We ran r2SCAN on PaAu2Al [Fm-3m, cubic] and found that its net magnetic moment is 0.0 μB per atom.
We ran r2SCAN on gallium antimonate (GaSbO4) [I41md, tetragonal] and found that its net magnetic moment is 0.0 μB per atom.
We ran r2SCAN on Ca2Zr3S8 [R-3m, rhombohedral] and found that its net magnetic moment is 0.0 μB per atom.
We ran r2SCAN on BaY2BeO5 [I4/mcm, tetragonal] and found that its net magnetic moment is 0.0 μB per atom.
We ran r²SCAN+rVV10 on Cs2S2 [Immm] and found that its net magnetic moment is 0.0 μB per atom.
We ran r2SCAN on La2NS [R-3m, rhombohedral] and found that its net magnetic moment is 0.0 μB per atom.
We ran optB86b-vdW on TlScF6 [R-3, rhombohedral] and found that its net magnetic moment is 0.0 μB per atom.
When Ce2CoGe [Amm2, orthorhombic] is calculated with r2SCAN, the net magnetic moment is 0.0 μB per atom.
When PbBiVO5 [C2/m] is calculated with r2SCAN, the net magnetic moment is 0.0 μB per atom.
We ran r²SCAN+rVV10 on PoOBr2 [Cmcm, orthorhombic] and found that its net magnetic moment is 0.0 μB per atom.
We ran r²SCAN+rVV10 on Hf4HgC3Bi2 [P-3m1] and found that its net magnetic moment is 0.0 μB per atom.
When lithium indate (LiInO2) [Pna21, orthorhombic] is calculated with r²SCAN+rVV10, the net magnetic moment is 0.0 μB per atom.
We ran r²SCAN+rVV10 on K3Ag3As2 [R-3m, rhombohedral] and found that its net magnetic moment is 0.0 μB per atom.
We ran r2SCAN on Sr3H4(BH4)2 [Immm] and found that its net magnetic moment is 0.0 μB per atom.
We ran PBE on LaRh [Fm-3m, cubic] and found that its net magnetic moment is 0.0 μB per atom.
When alpha-Ta2C [P-3m1] is calculated with r²SCAN+rVV10, the net magnetic moment is 0.0 μB per atom.
We ran PBEsol on ZrCuSn2 [P4/nmm, tetragonal] and found that its net magnetic moment is 0.0 μB per atom.
When NaTl3OBr2 [Imm2, orthorhombic] is calculated with rev-vdW-DF2, the net magnetic moment is 0.0 μB per atom.
When Ca2ScHfSb2 [P-4m2, tetragonal] is calculated with r2SCAN (remark: the magnetic order is undecided), the net magnetic moment is 0.0 μB per atom.
When BaRu2Al9 [P6/mmm] is calculated with r2SCAN, the net magnetic moment is 0.0 μB per atom.
When K4ZnP2 [R-3m, rhombohedral] is calculated with r2SCAN, the net magnetic moment is 0.0 μB per atom.
When Na2BaO2 [P-3m1] is calculated with r2SCAN, the net magnetic moment is 0.0 μB per atom.
When ordered Zr0.75Ti0.25As [Pm-3m, cubic] is calculated with r²SCAN+rVV10, the net magnetic moment is 0.0 μB per atom.
We ran r2SCAN on Y2SbTe [P4/mmm, tetragonal] and found that its net magnetic moment is 0.0 μB per atom.